Calculated properties

the reaction SiI3* → SiI2* + I* on Si-terminated HfSi(210) (axes b < c < a)
functional: RPBE//rev-vdW-DF2
remark: not checked against measurements; an adsorbate has partly split
reaction energy E_rxn, non-interacting separate adsorbates: -0.51 eV

a 5-atom Sb cluster on α-cristobalite SiO2(101) with 2.4 OSiMe3 and 2.4 OH per nm², lowest flat-lying form
functional: r2SCAN+rVV10
remark: may include a change of the surface itself; the flat form isn't level
min. d(Sb–Sb), intracluster: 2.66 Å
minimum distance to surface H atoms: 3.09 Å
Bader net charge on the supported cluster (positive = electron-deficient): 0.06 e
net Hirshfeld spin moment of the cluster: 0.9 μB
E_adh, frozen free-cluster reference (positive = bound): 0.31 eV